- process e⁻ + Sn(SiH₃)₄ → Sn(SiH₃)₃ + SiH₃⁻ (dissociative attachment, gas phase): r2SCAN-D4//ωB97X-D3(BJ) (remark: not checked against measurements) reaction threshold energy from thermochemistry at 0 K 1.26 eV
- bare Ru(0001), C atom (bonded to 3 H and C) of intact adsorbed BuSH, coverage 0.99 per nm²: RPBE ΔSCF on r2SCAN+rVV10 geometries (remark: not checked against measurements; at best metastable, as a reacted form is lower; the hole is probably overscreened in this small cell) core-level C 1s binding-energy shift (relative to C bonded to 3 H and C in gaseous BuSH, after adding the adsorbate-free surface's work function) -0.92 eV
- substitutional Si at the Hf site in an amorphous HfO₂ stack between TiN(001) electrodes with 5.2 extra O/nm², 3.1 Å from the electrode's outer plane at interface 1, in the amorphous HfO2, at a site bonded to 1 N + 7 O, 8.6×10¹³ per cm²: HSE06 hybrid DFT (remark: one site in one model; the defect moves or rebonds away from this site; a hybrid's energy for a metal is a doubtful reference; not checked against measurements) E^f (electrode Fermi level, μ_Si from Si, μ_Hf from hcp Hf) 3.11 eV
- Al(C₂H₅)₃F + RhF₅ → Al(C₂H₅)₂F + Rh(C₂H₅)F₅ reaction with all species adsorbed on Al/Rh-terminated RhAl(110): harmonic transition-state theory on RPBE//rev-vdW-DF2 (remark: a bond is so stretched that an adsorbate may be little more than its pieces; the barrier may be far too high, as the path may not begin at the reactant's lowest pose; the path may not begin at the reactant's pose; only an estimate, as no saddle converged; a reactant or product has no intact minimum) log10 of the forward rate constant in site⁻¹ s⁻¹ at 200 °C and unit coverages -4.8, log10 of the forward rate constant in site⁻¹ s⁻¹ at 300 °C and unit coverages -1.7, log10 of the forward rate constant in site⁻¹ s⁻¹ at 400 °C and unit coverages 0.6
- Cl₂ on O-terminated TiN(111), with a full O layer occupying the next N layer's sites, coverage 1.08 per nm², reacted: split into 2 × Cl (on Ti), 1 Cl-Cl bond opened: rev-vdW-DF2 (remark: not checked against measurements; an idealized termination; other products may be lower) reaction energy for chemisorption from the gas, with reaction at the surface (negative = exothermic) -3.07 eV
- a-HfO₂ with an OH site density of 6.7 sites/nm², reaction O-H* + Hf(MeCp)2Me(OMe) → O-Hf(MeCp)2(OMe)* + CH4 (Hf(MeCp)2Me(OMe) = methoxo(methyl)bis(methylcyclopentadienyl)hafnium) at a full inhibitor layer of trimethoxy(propyl)silane (bound by Si(nPr)(OMe)3 + H* → SiC5H13O2* + CH4O; 2.5 per nm²), in-plane cell area 1.19 nm²: rev-vdW-DF2//r2SCAN+rVV10 (remark: not checked against measurements; from a constrained structure, not a true saddle; one patch of a glass that a learned potential made) TS energy relative to separated reactants 4.17 eV, ΔE‡ (from the adsorbed state) 4.89 eV, increase in TS energy caused by the inhibitor, relative to the uninhibited surface, each at its best site 4.57 eV
- substitutional Ag at the Ni site 3.8 Å below the Si-terminated NiSi₂(111) surface: BEEF-vdW on rescaled rev-vdW-DF2 geometries (remark: the same calculation in rev-vdW-DF2 missed its lab check on pure metals; metastable, as a structure with a displaced host atom lies lower) E_sub (Ag from Ag(s), Ni to FM Ni(s)) 3.55 eV
- bare (111) face of copper, reaction BuSH → SBu* + H* (by S-H scission; BuSH = butanethiol), 0.88 nm² supercell, gas pressure 10 Pa: transition-state theory on rev-vdW-DF2//r2SCAN+rVV10 (remark: this method missed its lab check on sticking probabilities) Arrhenius parameter E_a for the rate constant from the adsorbed state at 250 °C 0.36 eV, base-10 logarithm of the unimolecular rate constant from the adsorbed state in s⁻¹ at 250 °C 9.6, log10 of the rate constant of the reverse reaction in s⁻¹ at 250 °C 4.4, log10 of the reactive sticking coefficient at 250 °C -0.2
- monoclinic (P21/c) Hf0.5Zr0.5O2 with Se on 3.12% of the anion sites, zero external stress, random alloy modelled by one Hf₁₆Zr₁₆O₆₂Se₂ SQS: r2SCAN+rVV10 average effective coordination number of Se 4.1, mean bond length of selenium atoms 2.639 angstrom
- wurtzite AlN in #186, H interstitial defect, charge 0, spin 1/2, about C3v symmetry, nucleus: Al with 4 N at 1.89 to 1.92 Å and 1 H at 1.97 Å, 1.97 Å from the atom with the most spin, mean of 3 alike: DD-PBE0 on HSE06 geometries (remark: this charge is never the stable one; the isotropic part lacks core polarization) ²⁷Al isotropic hyperfine coupling constant -12.4 MHz, ²⁷Al dipolar hyperfine coupling b (A_∥ = a_iso + 2b) 1.38 MHz
- interstitial fluorine in amorphous indium zinc oxide (In:Zn = 2:1), site where it relaxes to a fluoride ion in the -1 charge state, d(F–In) = 2.13 Å, d(F–Zn) = 2.25, 2.30 Å, E_F = E_C, μ_F = ½E(F₂): HISS (remark: a learned potential made the glass; not checked against measurements; one site in one model) formation energy in charge state -1 -3.57 eV
- initially clean MgO(100) with 5.7 adsorbed HCl molecules per nm², removal of one surface atom as MgCl2(g), 1.41 nm² slab cell: HSE06//r2SCAN+rVV10 (remark: not checked against measurements; a rebuilt layer, which a real surface needn't reach; an upper bound) lowest removal energy found among the sites, with any ligands supplied by the surface 2.36 eV
- the reaction CH2CHCH* → CHCHCH* + H* on Ni/Si-terminated NiSi(111): RPBE//rev-vdW-DF2 (remark: not checked against measurements) reaction energy E_rxn, non-interacting separate adsorbates -0.31 eV
- gas-phase ion-pair dissociation e⁻ + IrClBr → IrBr⁺ + Cl⁻ + e⁻: PBE0-D3(BJ)//ωB97X-D3(BJ) (remark: not checked against measurements) reaction threshold energy from thermochemistry at 0 K 9.26 eV
- otherwise clean GaAs(001)-β2(2×4), reaction H* + H* → H2(g) (recombinative desorption) at a threefold atom at the trench's edge and the dimer atom that it bears (Ga-H and As-H), 2.55 nm² cell: transition-state theory on RPBE//r2SCAN+rVV10 (remark: r2SCAN+rVV10 missed its lab check on barriers; a higher saddle may lie on the way) log10 of k in 1/s for the activated step at a temperature of 400 °C 3.0, log10 of k in 1/s for the activated step at a temperature of 550 °C 4.9, log10 of k in 1/s for the activated step at a temperature of 700 °C 6.2
- dissociation of an isolated TeCl(SH) molecule into Te(SH) and Cl⁻ upon capture of a free electron: PBE0-D3(BJ)//ωB97X-D3(BJ) (remark: not checked against measurements) reaction threshold energy from thermochemistry at 0 K -0.91 eV
- amorphous In-Ga-Zn oxide (In:Ga:Zn = 1:1:4), Zn atom (bonded to 4 O; 3.85 Å from the defect) at interstitial H (charge +1; as a hydroxyl; nearest metals Zn at 2.5 Å, Zn at 2.5 Å, Zn at 2.6 Å, Zn at 2.7 Å and Ga at 3.2 Å): HSE06 on r2SCAN geometries (remark: such values missed their lab check; a learned potential made the glass) electric quadrupole interaction constant C_Q(⁶⁷Zn) 20.0 MHz
- surface reaction SiH₃F_ads → SiH₃_ads + F_ads on single-crystal W(110): rev-vdW-DF2 (remark: this method missed its lab check; it probably has a faster way to split) activation energy (E_a) relative to the adsorbed reactant state 0.64 eV, TS energy vs. gas-phase reactant -2.08 eV
- ruthenium cluster (n = 6) on a bare alpha-phase Al₂O₃(0001) substrate, most stable configuration found, no reaction with the surface: rev-vdW-DF2 (remark: the same calculation in r2SCAN+rVV10 missed its lab check; the flat form isn't level) average adatom–adatom binding energy per atom of the cluster, isolated-adatom reference (positive = attractive) 2.62 eV, adatom detachment energy (one atom, final state an isolated adatom) 3.16 eV, energy per atom above the bulk-metal reference 2.50 eV, average binding energy per atom of the supported cluster, free-atom reference (positive = bound) 4.66 eV, E_4 + E_2 − E_N (adsorbed clusters, N the total number of atoms) 3.66 eV, E_3 + E_3 − E_N (adsorbed clusters, N the total number of atoms) 4.62 eV
- wurtzite-structure Al₀.₆₇Sc₀.₃₃N containing 2.08 at.% calcium and 2.08 at.% silicon relative to total cations, 0 GPa, Al₃₀Sc₁₆SiCaN₄₈ quasirandom supercell, single configuration, one polar domain: DFT (PBEsol) (remark: not checked against measurements) piezoelectric tensor component e33 2.65 C/m2, piezoelectric tensor component e31 -0.72 C/m2, piezoelectric tensor component e15 -0.27 C/m2, e31,f -2.59 C/m2
- CH3CH2CH2CH3 adsorbed on Si/Ti-terminated C54-TiSi2(131) (axes a < b < c): rev-vdW-DF2 length of the longest C-C bond within the adsorbed species 1.54 angstrom
- SiO₂ (amorphous, 4.1 surface OH per nm²), C atom (in a molecule with no bond to the surface; bonded to H, 2 C and Ru; C-C 1.43 to 1.52 Å, C-Ru 2.18 Å; one of 4 alike) of intact adsorbed (benzene)(1,3-cyclohexadiene)ruthenium, adsorption density 0.69 nm⁻²: HSE06 ΔSCF on r2SCAN+rVV10 geometries (remark: its lab check passed, but had no case like this; one small patch, and a learned potential made the glass; the surface is metastable, as it has a lower form) E_B(C 1s) (adsorbate-free surface E_vac = 0, calibrated to one experimental line) 289.24 eV
- C in #227, substitutional Cl, charge 0, spin 3/2, about C2v symmetry, nucleus: C with 3 C at 1.48 to 1.49 Å and 1 Cl at 2.05 Å, with the most spin, mean of 2 alike: HSE06 hybrid DFT (remark: the ground state is unsure) carbon-13 contact hyperfine coupling 51.9 MHz, ¹³C anisotropic hyperfine parameter b (A∥ = a + 2b) 24.0 MHz, atomic spin population (Voronoi partitioning) 0.579 electrons, local s-channel spin population (PAW-sphere projection) 0.034 electrons, local p-channel spin population (PAW-sphere projection) 0.384 electrons
- gas-phase dissociative electron attachment e⁻ + SiH3(nPr) → SiH2(nPr)⁻ + H: CCSD(T)//ωB97X-D3(BJ) (remark: not checked against measurements) reaction threshold energy from thermochemistry at 0 K 2.68 eV
- gas-phase EI fragmentation pathway AlCl(NH₃) + e⁻ → Al(NH₃) + Cl⁺ + 2e⁻: CCSD(T)//ωB97X-D3(BJ) (remark: not checked against measurements; a structure keeps a stray imaginary mode) reaction threshold energy from thermochemistry at 0 K 18.02 eV
- trimethyl(pyrrolidino)silane adsorbed on β-Si3N4(0001) with 6.0 F and 6.0 NH per nm², molecular adsorbate, areal density 0.67 nm⁻²: r2SCAN+rVV10 adsorption-induced deformation energy of the surface 0.01 eV, adsorbate contribution to the deformation energy 0.01 eV, interaction energy (E_int) of the distorted fragments, adsorbate and surface -0.60 eV, nonlocal vdW term of the adsorption energy -0.45 eV
- beta-Ga₂O₃, pair made of interstitial O and an Al-on-Ga substitution, charge +1, spin 1/2, on the Ga site with 6 O at a mean 2.00 Å, about C1 symmetry, nucleus: Ga with 6 O at 1.91 to 2.09 Å, 2.91 Å from the atom with the most spin: PBEsol on HSE06 geometries (remark: the isotropic part lacks core polarization) ⁶⁹Ga isotropic hyperfine coupling -23.9 MHz, axial hyperfine coupling constant b of ⁶⁹Ga (with A∥ = a + 2b) -0.10 MHz
- gas-phase reaction MoO2Br2 + SiH(NH2)3 → MoH(O)2Br + SiBr(NH2)3, second reactant: a molecular model of a hydride on nitride; surface modeled: silicon nitride: ωB97X-D3(BJ) (ωB97X-V for some structures) (remark: another of the model's groups binds in the highest saddle, which may lie too low) activation entropy at 298 K and 1 bar relative to the separated reactants on the singlet surface -200.6 J/(mol K), zero-point energy of the singlet transition state relative to the separated reactants 8.5 kJ/mol
- ordered Hf₀.₅Zr₀.₅O₂ in #7, pair made of an Al-on-Zr substitution and an Al-on-Hf substitution, polar orthorhombic phase, Hf and Zr in alternate (001) planes, charge -2, atom: O with 1 Al at 1.88 Å, 1 Zr at 2.03 Å and 1 Hf at 2.15 Å, 1.9 Å from the defect: r2SCAN meta-GGA ground-state Bader charge of O -1.38 e, change in O Bader charge relative to the perfect crystal -0.04 e
- surface step MoF₅* + SiH₃* → MoF₄* + SiH₃F* on the silicon-terminated (112) face of tetragonal MoSi₂: rev-vdW-DF2 (remark: this method puts whole depositions too far uphill) reaction energy E_rxn, non-interacting separate adsorbates 0.16 eV
- reaction of [SbF₃(OH)₃]⁻ with HF in water to give [SbF₄(OH)₂]⁻ and H₂O: r2SCAN-D4/SMD//B3LYP-D4 with 12 explicit outer waters (remark: not checked against measurements, and ωB97M-V/SMD's mean absolute error on binding constants is 1.8 log units) log10(K_eq) at T = 25 °C 0.1
- wurtzite GaN in #186, Ga-on-N antisite defect, charge -1, spin 1/2, about Cs symmetry, nucleus: Ga with 3 N at 1.94 to 1.99 Å and 1 Ga at 2.22 Å, 2.22 Å from the atom with the most spin, mean of 2 alike: DD-PBE0 on HSE06 geometries ⁶⁹Ga quadrupolar coupling constant C_Q -19.2 MHz, atomic spin population (Voronoi partitioning) 0.064 electrons